First-principles data

BaMgAg2Te2F2 in P4mm
functional: r2SCAN
ρ: 6.323 g/cm3
average distance from each atom to its closest neighbor: 2.644 angstrom
lattice parameter a: 4.201 angstrom
lattice parameter c: 9.981 angstrom
average of the 4 shortest interatomic distances from the Mg site: 2.303 angstrom